Computed values

Crystal  System  Functional  Remark  Segregation energy relative to a substitutional site in bulk Cu (negative = favorable segregation) [eV]
fcc Cu Σ27(115)[1-10] symmetric tilt grain boundary with a solute Mg atom  Cu-site substitution at the loosest site, GB area per solute 1.00 nm²  DFT-r2SCAN  this method missed its lab check  -0.51